Simulation summary

Task: estimate the mBEEF result for GeSiTa [C2/c, no. 15].
Answer: calculated band gap 0.00 eV
In the lab, GeSiTa (phase not stated) shows a band gap of 0 eV (metallic, no gap).